Simulation summary

Task: estimate the r²SCAN result for orthorhombic InSbSe (Pnma).
Answer: crystal density 5.65 g/cc, E_compound − E_competing phases -18 meV/atom and crystal binding energy relative to isolated atoms 2.96 eV atom⁻¹